First-principles data

Within hybrid DFT (HSE06), V(O)–Hᵢ in m-ZrO₂ (charge -2, spin 1/2, on the O site with 4 Zr at a mean 2.21 Å, about C1 symmetry, nucleus: Zr with 1 H at 1.98 Å and 6 O at 2.12 to 2.31 Å, 3.28 Å from the atom with the most spin) (remark: not checked against measurements) is found to have a quadrupolar coupling constant of ⁹¹Zr of -15.5 MHz and an asymmetry of the EFG tensor of 0.59.